Calculated properties

At the r2SCAN shifted to the HSE06 gap level, SrZnP₁₄ (Pnma) shows a real part of the refractive index for E ∥ a at 589 nm of 3.42, an index of refraction for b-polarized light (589 nm) of 3.60 and a refractive index at 589 nm for light polarized along c of 3.59.
At the r2SCAN+U shifted to the HSE06 gap level, heterogenite (CoO₂H) (R-3m) shows an ordinary refractive index at 589 nm of 2.29 and a refractive index at 589 nm for light polarized along c of 2.25.
According to r2SCAN shifted to the HSE06 gap, Sr₂BN₂I (P2₁/m) has an index of refraction for b-polarized light (589 nm) of 1.91, an index of refraction at 589 nm for light polarized 5° from the c-axis of 1.95 and an index of refraction at 589 nm approximately perpendicular to the bc-plane of 2.00.
According to r2SCAN+rVV10 shifted to the HSE06 gap, Rb2Li2US4 (C2/m) has an index of refraction at 589 nm for light polarized 7° from the c-axis of 2.01, an index of refraction at 589 nm approximately perpendicular to the bc-plane of 2.10 and an index of refraction at 3° to the b-axis for a wavelength of 589 nm of 2.16.